Calculated properties

* CoNiF2Br2 [Pm]: BEEF-vdW total magnetic moment per atom 0.83 μB/atom